{"compound": "Sr₆As₂PCl₃", "space_group": "C2/m", "method": "r2SCAN + spin-orbit coupling", "valence-band spin splitting Δv [meV]": 0.00, "valence-band spin-splitting constant [eV Å]": 0.00, "conduction band spin-splitting energy [meV]": 0.00, "SOC-induced spin-splitting parameter α (conduction band) [eV Å]": 0.00}
{"compound": "Ni₃Cu", "space_group": "Pm3̄m", "method": "DFT (r2SCAN)", "ε1 at 633 nm": -12, "optical dielectric constant (imaginary part, 633 nm)": 16}
{"compound": "CaNi(SO4)2", "space_group": "C2/m", "method": "r2SCAN+U", "shear modulus G [GPa]": 42.0, "E [GPa]": 105, "lateral contraction ratio ν": 0.25, "theoretical density [g cm⁻³]": 3.32, "K [GPa]": 64.2, "Ranganathan–Ostoja-Starzewski anisotropy index": 0.81}
{"compound": "Rb₃La₂PuSe₆", "space_group": "C2/m", "method": "hybrid DFT (HSE06)", "computed minimum vertical gap between the valence and conduction bands [eV]": 2.81}